Computed values

ordered Hg0.5Zn0.5S0.75Se0.25 (space group Cm)
functional: WC
remark: doubtful: it includes the strain energy of another functional's geometry
formation energy per atom: -0.51 eV/atom

Co2Pt (110) surface (space group I4/mmm), t_film = 7.4 Å
functional: r2SCAN
work function Φ: 4.85 eV